Computed values

With DFT (PBEsol), we obtain for orthorhombic Sr2Ge (space group Pnma) (carriers: electrons, per-atom: 0.1) a T_c at 0.1 e/atom electron doping of 0.3 K, a superconducting T_c from an anisotropic calculation with 0.1 excess electrons/atom of 0.3 K, a λ_ep (electron-doped, 0.1 e⁻/atom) of 0.39 and an Allen-Dynes logarithmic average frequency ω_ln for n-type doping of 0.1 carriers per atom of 7.8 meV.